Simulation summary

Compound; Symmetry; Functional; Remark; Energy of mixing ΔE_mix (reference states: ScRhZn₄ and ScRhCd₄, both in space group F-43m) [meV atom⁻¹]
ScRhZn₃Cd; No. 160; r2SCAN meta-GGA; doubtful: the cell and its end members may not have kept one structure; 43.38